Simulation summary

With r²SCAN, we obtain for Ga₃IrY₃ (space group C2/m) a calculated density of 7.23 g/cm3, an E_hull (compound itself excluded from the hull) of 12 meV atom⁻¹, a cohesive energy of 4.83 eV/atom and an electronic DOS g(E_F) of 0.39 per eV per atom.
With r²SCAN+rVV10, we obtain for Ni₅Se₈ (space group F4̄3m) a calculated density of 6.47 g/cm3, an E_hull (compound itself excluded from the hull) of 19 meV atom⁻¹, a cohesive energy of 3.90 eV/atom and an electronic DOS g(E_F) of 0.51 per eV per atom.
With r²SCAN+rVV10, we obtain for HgCd4Ga2Se8 (space group I-4m2) a calculated density of 5.82 g/cm3, an E_hull (compound itself excluded from the hull) of 26 meV atom⁻¹ and a cohesive energy of 2.88 eV/atom.
With r²SCAN, we obtain for Co₄Mn₃Si (space group I4/mmm) a calculated density of 7.96 g/cm3, an E_hull (compound itself excluded from the hull) of 40 meV atom⁻¹, a cohesive energy of 4.46 eV/atom and an electronic DOS g(E_F) of 0.54 per eV per atom.
With r²SCAN, we obtain for AlGa₇P₈ (space group F4̄3m) a calculated density of 3.91 g/cm3, an E_hull (compound itself excluded from the hull) of 1 meV atom⁻¹ and a cohesive energy of 3.71 eV/atom.
With r²SCAN+U, we obtain for V₂O₄F (space group Cc) a calculated density of 3.09 g/cm3 and an E_hull (compound itself excluded from the hull) of 61 meV atom⁻¹.
Calculations on SnSr₆O₈ (space group Fm3̄m) with r²SCAN yield a calculated density of 4.93 g/cm3, an E_hull (compound itself excluded from the hull) of 31 meV atom⁻¹ and a cohesive energy of 5.24 eV/atom.
Calculations on Zr₂Y₃Sb₃ (space group P6₃/mcm) with r²SCAN yield a calculated density of 6.68 g/cm3, an E_hull (compound itself excluded from the hull) of 44 meV atom⁻¹, a cohesive energy of 4.94 eV/atom and an electronic DOS g(E_F) of 0.52 per eV per atom.
Calculations on Mo₇Ta (space group Immm) with r²SCAN yield a calculated density of 11.13 g/cm3, an E_hull (compound itself excluded from the hull) of 3 meV atom⁻¹, a cohesive energy of 5.99 eV/atom and an electronic DOS g(E_F) of 0.47 per eV per atom.
With r²SCAN, we obtain for CrHf4N5 (space group R-3m) a calculated density of 12.57 g/cm3, an E_hull (compound itself excluded from the hull) of 62 meV atom⁻¹, a cohesive energy of 6.93 eV/atom and an electronic DOS g(E_F) of 0.28 per eV per atom.
Calculations on MnLiRbTe₂ (space group I4̄m2) with r²SCAN+rVV10 yield a calculated density of 4.44 g/cm3, an E_hull (compound itself excluded from the hull) of -25 meV atom⁻¹ and a cohesive energy of 3.24 eV/atom.
Calculations on Al₂CaGe₂ (space group P3̄m1) with GGA-PBEsol yield a calculated density of 3.76 g/cm3, an E_hull (compound itself excluded from the hull) of -87 meV atom⁻¹ and an electronic DOS g(E_F) of 0.13 per eV per atom.
With r²SCAN+rVV10, we obtain for In₂RbAs₂ (space group P6₃/mmc) a calculated density of 5.01 g/cm3, an E_hull (compound itself excluded from the hull) of 69 meV atom⁻¹, a cohesive energy of 2.86 eV/atom and an electronic DOS g(E_F) of 0.20 per eV per atom.
With r²SCAN, we obtain for half-Heusler SnCoTa a calculated density of 11.48 g/cm3, an E_hull (compound itself excluded from the hull) of -110 meV atom⁻¹ and a cohesive energy of 5.56 eV/atom.
With r²SCAN, we obtain for Ga₅Ni₃Dy₂ (space group Ibam) a calculated density of 8.70 g/cm3, an E_hull (compound itself excluded from the hull) of -8 meV atom⁻¹ and an electronic DOS g(E_F) of 0.41 per eV per atom.
Calculations on MgZrO₃ (magnesium zirconium trioxide) (space group R3̄) with r²SCAN yield a calculated density of 4.69 g/cm3, an E_hull (compound itself excluded from the hull) of 73 meV atom⁻¹ and a cohesive energy of 6.54 eV/atom.